DFT results

| crystal | symmetry | theory | remark | mixing enthalpy with respect to Cmmm Ba2SrTi3O9 and Cmmm Ba2SrHf3O9 [meV per atom] |
|---|---|---|---|---|
| orthorhombic Ba2SrHfTi2O9 | Cmmm, no. 65 | DFT-PBEsol | doubtful: the cell and its end members may not have kept one structure | 10.14 |